Simulation summary

* BaCuMnS₃ (P2₁/m): DFT-PBEsol density of states within about 0.4 eV of the Fermi level 0.369 states/eV per atom, spin polarisation near the Fermi level 73.23 %, largest spin moment on one atom 3.583 μB